DFT results

compound	symmetry	theory	shear strain at the peak stress [%]	ideal shear strength of the (001) planes along a [GPa]
TaBeB	P4₂mc	r²SCAN	25	45.5
Ti₃CdC₂	P-3m1	r²SCAN	14	5.5